Compound; Symmetry; Method; Remark; ΔE_mix vs. P42/mmc CuO and P42/mmc MnO [meV/atom]
Cu1 Mn1 O2; I4122; SevenNet-l3i5 (machine-learned potential); doubtful: the cell and its end members may not have kept one structure; -61.09